DFT results

r²SCAN+rVV10 predicts that PdAlTe₄ (space group C2/m) has an interband ε2 (3 eV) of 8.3 and an interband ε2 (5 eV) of 7.2. r2SCAN meta-GGA gives Cu₆Ga (space group R-3) an interband ε2 (3 eV) of 6.1 and an interband ε2 (5 eV) of 7.8.